r2SCAN run on amorphous InGaZnO4, O atom (bonded to 4 Zn; 3.28 Å from the defect) at an O vacancy (charge +2; the missing O was bonded to 1 In, 1 Ga and 1 Zn; nearest metals Zn at 2.3 Å, In at 2.6 Å, Ga at 2.7 Å, Zn at 3.2 Å and In at 3.4 Å) (remark: not checked against measurements; a learned potential made the glass; without the cell's charged background, about 0.2 eV higher per unit of positive charge; with the core hole its sign may differ) finished: O 1s binding energy shift without final-state effects, relative to the O average in the defect-free film = -0.17 eV, initial-state oxygen 1s core-electron binding energy minus that of the same atom without the defect = 0.03 eV